Computed values

Crystal, Symmetry, Method, Result
Gd₃Ga₂, I4/mcm, r2SCAN meta-GGA, states at the Fermi level 0.47 per eV per atom
V2Pt9Al, P4/mmm, r2SCAN meta-GGA, states at the Fermi level per eV per atom of its element (V 3d) 0.77; states at the Fermi level per eV per atom of its element (Pt 5d) 0.60; states at the Fermi level per eV per atom of its element (Al 3p) 0.075